Computed values

Task: estimate the r²SCAN+rVV10 result for K3CePr2Se6 [C2/m].
Answer: Bader partial charge averaged over K sites 0.80 e, Bader partial charge averaged over Ce sites 1.81 e, Bader partial charge averaged over Pr sites 1.90 e and Bader partial charge averaged over Se sites -1.34 e